{"compound": "gas-phase dissociative ionization e⁻ + GeMe2(OH)2 → GeMe2(OH) + OH⁺ + 2 e⁻", "method": "r²SCAN-D4//ωB97X-D3(BJ)", "remark": "not checked against measurements", "thermochemical threshold energy at 0 K [eV]": 17.42}
{"compound": "gas-phase ion-pair formation e⁻ + Hf(OMe)4 → Hf(OMe)3⁺ + OCH3⁻ + e⁻", "method": "ωB97M-V//ωB97X-D3(BJ)", "remark": "not checked against measurements", "thermochemical threshold energy at 0 K [eV]": 9.56}
{"compound": "gas-phase dissociative ionization e⁻ + IrCp(cod) → IrCp⁺ + cod + 2 e⁻", "system": "cod: 1,5-cyclooctadiene", "method": "ωB97M-V//ωB97X-D3(BJ)", "remark": "not checked against measurements", "thermochemical threshold energy at 0 K [eV]": 11.54}
{"compound": "BH2(CO)⁻ formation by electron attachment to gas-phase BH3(CO) with loss of a neutral hydrogen atom", "method": "B2GP-PLYP-D3(BJ)//ωB97X-D3(BJ)", "remark": "not checked against measurements", "thermochemical threshold energy at 0 K [eV]": 2.15}
{"compound": "the gas-phase ion-pair formation e⁻ + InMe3(CO) → InMe3⁻ + CO⁺ + e⁻", "method": "CCSD(T)//ωB97X-D3(BJ)", "remark": "not checked against measurements", "thermochemical threshold energy at 0 K [eV]": 13.90}
{"compound": "reaction BCl(NH2)2(g) + e⁻ → B(NH2)2⁺(g) + Cl(g) + 2e⁻", "method": "CCSD(T)//ωB97X-D3(BJ)", "remark": "not checked against measurements", "thermochemical threshold energy at 0 K [eV]": 11.11}
{"compound": "the gas-phase dissociative ionization e⁻ + LaH2(NH2) → LaH(NH2)⁺ + H + 2 e⁻", "method": "r²SCAN-D4//ωB97X-D3(BJ)", "remark": "not checked against measurements", "thermochemical threshold energy at 0 K [eV]": 8.04}
{"compound": "gas-phase dissociative ionization e⁻ + SiCl3(OtBu) → SiCl3 + OtBu⁺ (rearranged) + 2 e⁻", "method": "B2GP-PLYP-D3(BJ)//ωB97X-D3(BJ)", "remark": "not checked against measurements", "thermochemical threshold energy at 0 K [eV]": 10.94}
{"compound": "reaction CoOBr(g) + e⁻ → CoBr⁺(g) + O(g) + 2e⁻", "method": "ωB97M-V//ωB97X-D3(BJ)", "remark": "not checked against measurements; unsure, as CCSD(T) disagrees", "thermochemical threshold energy at 0 K [eV]": 12.44}
{"compound": "gas-phase dissociative ionization e⁻ + Mo(NtBu)2(OH)2 → Mo(NtBu)(OH)2⁺ + NtBu + 2 e⁻", "method": "r²SCAN-D4//ωB97X-D3(BJ)", "remark": "not checked against measurements", "thermochemical threshold energy at 0 K [eV]": 11.18}
{"compound": "gas-phase dissociative electron attachment e⁻ + Mo(PhEt)(CO) → Mo(PhEt)⁻ + CO", "system": "PhEt: ethylbenzene", "method": "ωB97M-V//ωB97X-D3(BJ)", "remark": "not checked against measurements", "thermochemical threshold energy at 0 K [eV]": 1.47}
{"compound": "gas-phase dissociative ionization e⁻ + NEt3 → CH3CHN(CH2CH3)2 + H⁺ + 2 e⁻", "system": "parent molecule: triethylamine", "method": "PBE0-D3(BJ)//ωB97X-D3(BJ)", "thermochemical threshold energy at 0 K [eV]": 17.25}
{"compound": "process IrH(CO)(g) + e⁻ → Ir(CO)(g) + H⁺(g) + 2e⁻", "method": "CCSD(T)//ωB97X-D3(BJ)", "remark": "not checked against measurements; includes a large, rough spin-orbit shift", "thermochemical threshold energy at 0 K [eV]": 16.41}
{"compound": "SF2Br⁻ formation by electron attachment to gas-phase SF3Br with loss of a neutral fluorine atom", "method": "B2GP-PLYP-D3(BJ)//ωB97X-D3(BJ)", "remark": "not checked against measurements", "thermochemical threshold energy at 0 K [eV]": 0.02}
{"compound": "the gas-phase dissociative electron attachment e⁻ + SiCl3(NEtMe) → SiCl2(NEtMe)⁻ + Cl", "method": "PBE0-D3(BJ)//ωB97X-D3(BJ)", "remark": "not checked against measurements", "thermochemical threshold energy at 0 K [eV]": 2.46}
{"compound": "the gas-phase dissociative electron attachment e⁻ + LiH → Li + H⁻", "method": "PBE0-D3(BJ)//ωB97X-D3(BJ)", "remark": "not checked against measurements", "thermochemical threshold energy at 0 K [eV]": 1.58}
{"compound": "gas-phase ion-pair formation e⁻ + Si(OMe)3(OPh) → Si(OMe)3⁺ + OPh⁻ + e⁻", "method": "ωB97M-V//ωB97X-D3(BJ)", "remark": "not checked against measurements", "thermochemical threshold energy at 0 K [eV]": 8.40}
{"compound": "process Al(GeH3)Cl2(g) + e⁻ → Al(GeH3)Cl(g) + Cl⁺(g) + 2e⁻", "method": "ωB97M-V//ωB97X-D3(BJ)", "remark": "not checked against measurements", "thermochemical threshold energy at 0 K [eV]": 18.01}
{"compound": "gas-phase dissociative electron attachment e⁻ + YCl2(OiPr) → YCl(OiPr)⁻ + Cl", "method": "r²SCAN-D4//ωB97X-D3(BJ)", "remark": "not checked against measurements", "thermochemical threshold energy at 0 K [eV]": 4.40}
{"compound": "gas-phase dissociative electron attachment e⁻ + WCp(CO)(NO) → WCp(NO)⁻ + CO", "method": "PBE0-D3(BJ)//ωB97X-D3(BJ)", "remark": "not checked against measurements; a ground state's spin is unsure", "thermochemical threshold energy at 0 K [eV]": 1.25}
{"compound": "gas-phase dissociative ionization e⁻ + LiCp → Li⁺ + Cp + 2 e⁻", "method": "PBE0-D3(BJ)//ωB97X-D3(BJ)", "remark": "not checked against measurements", "thermochemical threshold energy at 0 K [eV]": 9.09}
{"compound": "the gas-phase ion-pair formation e⁻ + SiH3I → SiH3⁺ + I⁻ + e⁻", "method": "PBE0-D3(BJ)//ωB97X-D3(BJ)", "remark": "not checked against measurements", "thermochemical threshold energy at 0 K [eV]": 8.36}
{"compound": "the gas-phase dissociative ionization e⁻ + AgCl(N2) → Ag(N2) + Cl⁺ + 2 e⁻", "method": "ωB97M-V//ωB97X-D3(BJ)", "remark": "not checked against measurements; a ligand is only loosely held, with no true bond", "thermochemical threshold energy at 0 K [eV]": 16.76}
{"compound": "dissociative ionization of gaseous WS by electron impact to give W + S⁺ + 2 e⁻", "method": "ωB97M-V//ωB97X-D3(BJ)", "remark": "not checked against measurements; includes a large, rough spin-orbit shift; a ground state's spin is unsure", "thermochemical threshold energy at 0 K [eV]": 15.48}